Simulation summary

Crystal & Symmetry & Case & Functional & Result \\
\hline
In$_3$Nb$_4$ & I4/mmm & - & PBEsol+DMFT & maximum long-time d-shell magnetic moment in the paramagnetic phase 0.117 μ_B; maximum short-time (τ = 0) d-shell moment 1.755 μ_B; quasiparticle mass enhancement 1/Z 1.108 \\
LiO$_3$Ru & P2$_1$/m & - & PBEsol+DMFT & maximum long-time d-shell magnetic moment in the paramagnetic phase 0.607 μ_B; maximum short-time (τ = 0) d-shell moment 1.767 μ_B; quasiparticle mass enhancement 1/Z 1.645 \\
hexagonal ε-NNb & - & at 6 GPa & PBEsol+DMFT & maximum long-time d-shell magnetic moment in the paramagnetic phase 0.129 μ_B; maximum short-time (τ = 0) d-shell moment 1.591 μ_B; quasiparticle mass enhancement 1/Z 1.121 \\
Cr$_3$Mn$_2$Nb$_2$Ru & Pmmm & - & PBEsol+DMFT & maximum long-time d-shell magnetic moment in the paramagnetic phase 2.875 μ_B; maximum short-time (τ = 0) d-shell moment 3.236 μ_B \\
Al$_4$CoPtRh$_2$ & R$\bar{3}$m & -1% biaxial strain in the (0001) plane & PBEsol+DMFT & maximum long-time d-shell magnetic moment in the paramagnetic phase 0.544 μ_B; maximum short-time (τ = 0) d-shell moment 1.384 μ_B; quasiparticle mass enhancement 1/Z 1.558 \\
MgTi2O4 & Fd-3m & +2.4% uniaxial strain along [111], other dimensions held & PBEsol+DMFT & maximum long-time d-shell magnetic moment in the paramagnetic phase 0.726 μ_B; maximum short-time (τ = 0) d-shell moment 1.456 μ_B; quasiparticle mass enhancement 1/Z 1.877 \\
F$_6$MnPbZn & P312 & - & PBEsol+DMFT & maximum long-time d-shell magnetic moment in the paramagnetic phase 4.913 μ_B; maximum short-time (τ = 0) d-shell moment 4.921 μ_B \\
B$_4$Nb$_3$ & Immm & - & PBEsol+DMFT & maximum long-time d-shell magnetic moment in the paramagnetic phase 0.056 μ_B; maximum short-time (τ = 0) d-shell moment 1.683 μ_B; quasiparticle mass enhancement 1/Z 1.066 \\
Hf$_2$S$_5$SeV & Cm & - & PBEsol+DMFT & maximum long-time d-shell magnetic moment in the paramagnetic phase 1.111 μ_B; maximum short-time (τ = 0) d-shell moment 1.952 μ_B; quasiparticle mass enhancement 1/Z 2.042 \\
CdCu$_2$O$_3$ & Cmmm & - & PBEsol+DMFT & maximum long-time d-shell magnetic moment in the paramagnetic phase 0.794 μ_B; maximum short-time (τ = 0) d-shell moment 0.921 μ_B \\
SnNi2SeS2 & C2/m & - & PBEsol+DMFT & maximum long-time d-shell magnetic moment in the paramagnetic phase 0.474 μ_B; maximum short-time (τ = 0) d-shell moment 1.129 μ_B; quasiparticle mass enhancement 1/Z 1.502 \\
Fe$_5$Sn & Cmmm & - & PBEsol+DMFT & maximum long-time d-shell magnetic moment in the paramagnetic phase 2.320 μ_B; maximum short-time (τ = 0) d-shell moment 2.616 μ_B \\